First-principles data

At the DFT (PBEsol) level, orthorhombic ZnHF [Pmn2_1, no. 31] (on the lattice of MgHF) shows a calculated electronic band gap of 1.7 eV. According to DFT (r2SCAN), tetragonal NbZn2Al [P4/mmm, no. 123] has a c13 of 81.42 GPa, a c33 of 237.0 GPa, a c44 of 101.7 GPa, a polycrystalline Poisson's ratio ν (Hill average) of 0.225, a longitudinal sound velocity v_l (polycrystalline) of 6.113 km/s and a v_t (polycrystal) of 3.643 km/s. According to SCAN, MgAu2Ga [P63/mmc] has a near-Fermi-level density of states (DOS, window half-width ≈ 0.2 eV) of 0.206 states/eV per atom. According to DFT (r2SCAN), trigonal Ta2N [P-31m, no. 162] has a V/N of 13 Å³ per atom. According to DFT (LDA), WOBr4 [I4] (-1.5% biaxial strain in the (001) plane) (remark: doubtful) has a V/N of 23 Å³ per atom. At the MACE-MPA-0 (machine-learned potential) level, monoclinic Nb4CoPt3Si4 [Pm, no. 6] (remark: without LO-TO splitting) shows a highest-frequency Γ mode without LO–TO splitting of 374 1/cm. According to DFT (PBEsol), rhombohedral Mg2HfBiO6 [R3, no. 146] (+1.2% biaxial strain in the (0001) plane) has a V/N of 12 Å³ per atom. At the OFR2 level, YAuOS [Cmme] (+2% biaxial strain in the (001) plane) shows an effective mass of electrons of 0.88 m0. According to DFT (r2SCAN), hexagonal Zr4PbC2Se [P-6m2, no. 187] has a density ρ of 7.956 g/cc, an average distance from each atom to its closest neighbor of 2.491 Å, a lattice parameter along the a axis of 3.445 Å, a unit cell dimension c of 13.71 Å and a mean distance between the lead site and the 12 closest atoms of 3.313 Å. According to optB88-vdW, monoclinic HfWS2Se2 [Cm, no. 8] (remark: doubtful: it includes the strain energy of another functional's geometry) has a ΔE_f of -1.0 eV/atom. At the DFT (r2SCAN) level, orthorhombic Co6HfTaTiSi6 [Fmm2, no. 42] (at 5 GPa) shows a near-Fermi-level density of states (DOS, window half-width ≈ 0.4 eV) of 0.462 states/eV per atom. At the RPA@r2SCAN level, cubic ZrMnCoSn [F-43m, no. 216] shows a ΔE_f of -0.3 eV/atom. At the DFT (r2SCAN) level, monoclinic Ca2Pd2InSn3 [Cm, no. 8] shows a density ρ of 6.884 g/cc, an average distance from each atom to its closest neighbor of 2.845 Å, a lattice parameter along the a axis of 11.02 Å, a lattice constant b of 4.504 Å, a unit cell dimension c of 7.428 Å and a lattice parameter β (conventional cell) of 90.71 degrees. At the AM05 level, tetragonal HfZrPt2Pd4 [P4/mmm, no. 123] (+1.6% biaxial strain in the (110) plane) (remark: doubtful: the average over energy may be far from the value at the Fermi level itself, and can even change the other way) shows a near-Fermi-level density of states (DOS, window half-width ≈ 0.2 eV) of 0.295 states/eV per atom. At the DFT (r2SCAN) level, trigonal CsInCdCl6 [P312, no. 149] shows an effective mass of electrons of 0.71 m0. At the DFT (PBEsol) level, trigonal TiGe2O6 [P-31m, no. 162] (on the lattice of ZrGe2O6) shows a Hill shear modulus of 109.5 GPa, a Young's modulus E in the Hill approximation of 266.4 GPa, a c11 of 323.6 GPa, a c12 of 117.6 GPa and a c13 of 73.89 GPa. At the HSEsol level, tetragonal Y4AlS3 [I4/mmm, no. 139] shows a near-Fermi-level density of states (DOS, window half-width ≈ 0.2 eV) of 0.216 states/eV per atom, a Hill shear modulus of 54.98 GPa, a Young's modulus E in the Hill approximation of 135.6 GPa, a c11 of 209.2 GPa, a c12 of 24.29 GPa and a c13 of 21.19 GPa. According to DFT (r2SCAN), triclinic Cu2CdGeSeS3 [P1, no. 1] has a ΔE_f of -0.5 eV/atom. According to hybrid DFT (HSE06), orthorhombic Fe5Co6In [Immm, no. 71] (+1.6% biaxial strain in the (001) plane) has a total magnetic moment per atom of 2.1 μB/atom. At the hybrid DFT (HSE06) level, chalcopyrite CuAlSe2 (+1.5% biaxial strain in the (100) plane) shows an effective mass of electrons of 0.16 m0. According to hybrid DFT (HSE06), rhombohedral Li2AgAsI6 [R-3, no. 148] (at 6 GPa) has an effective mass of electrons of 0.37 m0. At the RPA@r2SCAN level, orthorhombic AsOF [Pnma, no. 62] (remark: doubtful: it includes the strain energy of another functional's geometry) shows a ΔE_f of -1.7 eV/atom. At the MACE-MPA-0 (machine-learned potential) level, trigonal Ru3Ir [P3m1, no. 156] shows a V/N of 14 Å³ per atom. According to DFT (r2SCAN), orthorhombic InCuPbS3 [Cmcm, no. 63] has a lattice parameter along the a axis of 3.855 Å, a lattice constant b of 12.62 Å, a unit cell dimension c of 10.36 Å, a density ρ of 6.353 g/cc, an average distance from each atom to its closest neighbor of 2.458 Å and a shortest S–X distance (X in the first shell) of 2.251 Å. According to DFT (r2SCAN), anatase TiO2 (-1% biaxial strain in the (001) plane) has a ΔE vs. the undeformed cell of 2.312 meV per atom and an average in-plane stress (tensile positive) of -3.058 GPa. At the PET-OMAD-S (machine-learned potential) level, tetragonal Al3N2As [I-4m2, no. 119] (+1.5% biaxial strain in the (001) plane, other dimensions held) (remark: without LO-TO splitting) shows a highest-frequency Γ mode without LO–TO splitting of 575 1/cm. According to SevenNet-l3i5 (machine-learned potential), tetragonal Pb2AlTaO6 [P4/mmm, no. 123] (remark: without LO-TO splitting) has a highest-frequency Γ mode without LO–TO splitting of 703 1/cm. According to WC, cubic BaPtSn [P2_13, no. 198] (remark: doubtful: the average over energy may be far from the value at the Fermi level itself, and can even change the other way) has a near-Fermi-level density of states (DOS, window half-width ≈ 0.4 eV) of 0.342 states/eV per atom. At the DFT (r2SCAN) level, triclinic Li2HPS4 [P1, no. 1] (-3% uniaxial strain along [100], other dimensions held) shows a calculated smallest valence-to-conduction band gap at the same k-point of 3.027 eV. At the r2SCAN+rVV10 level, trigonal W2N [P-31m, no. 162] (on the lattice of Cr2N) shows a near-Fermi-level density of states (DOS, window half-width ≈ 0.2 eV) of 0.373 states/eV per atom. At the r2SCAN+D3(BJ) level, trigonal Sn2Ta2SSe7 [P3m1, no. 156] (+1.6% biaxial strain in the (0001) plane) shows a near-Fermi-level density of states (DOS, window half-width ≈ 0.4 eV) of 0.353 states/eV per atom, a ΔE vs. the undeformed cell of 5.831 meV per atom and an average in-plane stress (tensile positive) of 2.403 GPa. According to DFT (r2SCAN), trigonal InGaSSe2 [P3m1, no. 156] (remark: doubtful: it includes the strain energy of another functional's geometry) has a ΔE_f of -0.6 eV/atom.